Simulation summary

According to r2SCAN + spin-orbit coupling, HfTiAu4 [P4/mmm] has an anisotropy constant K of 0.52 MJ/m³ and a magnetic anisotropy energy (MAE) of 0.35 meV per magnetic atom.

At the r2SCAN + spin-orbit coupling level, CrMn₂FeN [P4/mmm] shows an anisotropy constant K of -1.39 MJ/m³ and a magnetic anisotropy energy (MAE) of -0.13 meV per magnetic atom.

According to r2SCAN + spin-orbit coupling, Hf₃CoGa₃Ge₂ [P-62m] has an anisotropy constant K of 2.20 MJ/m³.

At the r2SCAN + spin-orbit coupling level, Ni₉AlSi₂ [P4/mmm] shows an anisotropy constant K of 0.0014 MJ/m³ and a magnetic anisotropy energy (MAE) of 0.0002 meV per magnetic atom.

At the r2SCAN + spin-orbit coupling level, Y₂FeB [R3m] shows an anisotropy constant K of 0.11 MJ/m³ and a magnetic anisotropy energy (MAE) of 0.058 meV per magnetic atom.

According to r2SCAN + spin-orbit coupling, Y₂Cr₂O₇ [C2/m] has an anisotropy constant K of 0.010 MJ/m³ and a magnetic anisotropy energy (MAE) of 0.0049 meV per magnetic atom.

According to r2SCAN + spin-orbit coupling, Cr₄InAlC₂ [P-6m2] has an anisotropy constant K of -0.49 MJ/m³ and a magnetic anisotropy energy (MAE) of -0.077 meV per magnetic atom.

At the r2SCAN + spin-orbit coupling level, Fe₃Ni [P4/mmm] shows an anisotropy constant K of -0.22 MJ/m³ and a magnetic anisotropy energy (MAE) of -0.016 meV per magnetic atom.

At the r2SCAN + spin-orbit coupling level, Ti₄CrMn₅ [P4/mmm] shows an anisotropy constant K of 0.076 MJ/m³, a magnetic anisotropy energy (MAE) of 0.011 meV per magnetic atom, an anisotropy field of 0.56 T, a κ (magnetic hardness) of 0.90 and a theoretical maximum energy product of 23 kJ/m³.

According to r2SCAN + spin-orbit coupling, CoPt9In2 [P4/mmm] has an anisotropy constant K of 0.26 MJ/m³ and a magnetic anisotropy energy (MAE) of 0.31 meV per magnetic atom.

At the r2SCAN + spin-orbit coupling level, CoRhGa₂ [P4/mmm] shows an anisotropy constant K of 0.038 MJ/m³ and a magnetic anisotropy energy (MAE) of 0.012 meV per magnetic atom.

According to r2SCAN + spin-orbit coupling, WCrMn₂Fe₂Al₂ [P-4m2] has an anisotropy constant K of -1.20 MJ/m³ and a magnetic anisotropy energy (MAE) of -0.16 meV per magnetic atom.